DFT results

Ag2O (space group R-3m) was studied in r2SCAN+rVV10, where its near-Fermi-level density of states (DOS, window half-width ≈ 0.2 eV) equals 0.666 states/eV per atom.